First-principles data

Within r²SCAN, Ba₂Pd₄Ge₃Bi (space group P4̄m2, No. 115) is found to have an ε″ (interband, 3 eV) of 7.2 and an ε″ (interband, 5 eV) of 7.8.
Within r²SCAN, Zr₂GaSb₃ (space group P4̄m2, No. 115) is found to have a Drude plasma frequency of 3.88 eV, a root mean square (RMS) electron velocity on the Fermi surface of 6.34 ×10⁵ m/s, a bulk resistivity × electron mean free path of 22.6 ×10⁻¹⁶ Ω m², a lowest free-carrier plasma energy of 1.69 eV, a largest principal plasma frequency of 4.59 eV and a ρ0λ along the best axis of 16.2 ×10⁻¹⁶ Ω m².
Within r2SCAN + spin-orbit coupling, KAg₂AsSe₃S (space group Cm, No. 8) is found to have a valence-band spin splitting of 4 meV, a valence-band spin-splitting coefficient α of 0.15 eV Å, a magnitude of the conduction-band spin splitting of 0.00 meV and a spin-splitting coefficient α for conduction electrons of 0.12 eV Å.
Within r²SCAN, Hf4Cu2O (space group Fd-3m) is found to have an electric field gradient Vzz at Cu of 0.94 ×10²¹ V/m², a Cu-site field-gradient asymmetry parameter of 0.00, a magnitude of the Cu quadrupole coupling constant of 5.02 MHz, a maximum copper nuclear quadrupole resonance (NQR) frequency of 2.51 MHz, an electric field gradient Vzz at O of 0.33 ×10²¹ V/m² and an O-site field-gradient asymmetry parameter of 0.00.
Within r²SCAN, MnCu₄In (space group P6₃mc, No. 186) is found to have a bulk modulus B of 127 GPa.
Within r²SCAN, Cs₃Na₂LaF₉ (space group P3̄m1, No. 164) is found to have a mean Bader basin volume V_Bader of Cs of 34.1 Å^3, a mean Bader basin volume V_Bader of Na of 7.9 Å^3, a mean Bader basin volume V_Bader of La of 18.2 Å^3 and a mean Bader basin volume V_Bader of F of 17.1 Å^3.
Within r2SCAN+rVV10, the 119Sn Mössbauer parameters of Sn₂SbSe (space group P4mm, No. 99) is found to have a mean isomer shift δ with respect to CaSnO₃ or SnO₂ of 3.01 mm/s.
Within r²SCAN, Ti₃MnNi₂Al₃ (space group P6̄2m, No. 189) is found to have a closest Ti–Mn contact distance of 2.40 Å, a closest Ti–Ni contact distance of 2.62 Å and a closest Ni–Al contact distance of 2.64 Å.
Within r2SCAN+U, RbLaMnWO₆ (space group P2₁, No. 4) is found to have a me* of 2.40 mₑ.
NiPdS2 (space group P-4m2) was studied in r²SCAN, where its ε″ (interband, 3 eV) equals 13 and its ε″ (interband, 5 eV) equals 7.3.
Within r²SCAN, BaMnIrP₂ (space group I4̄m2, No. 119) is found to have a stiffness coefficient c11 of 133 GPa, a stiffness coefficient c12 of 18.7 GPa, a stiffness coefficient c13 of 60.9 GPa, a stiffness coefficient c33 of 111 GPa, a stiffness coefficient c44 of 38.5 GPa and a stiffness coefficient c66 of 35.8 GPa.
Eu₂AlH₇ (space group C2/c, No. 15) was studied in HSE, where its calculated Eg (direct) equals 2.08 eV.
Within r2SCAN+rVV10, AgAuTe (space group C2/m, No. 12) is found to have a real part of the relative permittivity at 633 nm of 14 and an imaginary relative permittivity (2nk) at 633 nm of 12.
Fe₂TaSn (space group Fm3̄m, No. 225) was studied in r²SCAN, where its real part of the relative permittivity at 633 nm equals 6.3 and its imaginary relative permittivity (2nk) at 633 nm equals 22.
WRhPd (space group Cmcm) was studied in r²SCAN, where its mean Bader basin volume V_Bader of W equals 13.8 Å^3, its mean Bader basin volume V_Bader of Rh equals 14.9 Å^3 and its mean Bader basin volume V_Bader of Pd equals 14.9 Å^3.
Within r²SCAN, BaIrO₃ (space group P6₃/mmc, No. 194) is found to have a maximum ρλ over the transport axes of 92.5 ×10⁻¹⁶ Ω m².